Crystal & Space group & System & Functional & M_tot(with vacancy) − M_tot(pristine) [Bohr magnetons] \\
\hline
Sr2AlO4 & I4/mmm & neutral O vacancy & r²SCAN & -1.99 \\
YPt2Sn & P6_3/mmc, hexagonal & neutral tin vacancy (V(Sn)) & r²SCAN & 0.00 \\
Aurivillius-phase SrBi2Ta2O9 & Cmc2_1, orthorhombic & neutral oxygen vacancy (V(O)) & r²SCAN & 0.00 \\
Rb2MgGeTe4 & I-42m, tetragonal & neutral magnesium vacancy (V(Mg)) & r²SCAN & 0.00 \\
InZr3N2 & P6_3/mmc, hexagonal & neutral nitrogen vacancy (V(N)) & r²SCAN & 0.00 \\
Mg2CdSe3 & Cc & neutral Se vacancy & r2SCAN+rVV10 & 0.00 \\
AgHg2BSe4 & I-4, tetragonal & neutral selenium vacancy (V(Se)) & r²SCAN & 0.00 \\
LaMg2Pd & Cmcm, orthorhombic & neutral palladium vacancy (V(Pd)) & r²SCAN & 0.00 \\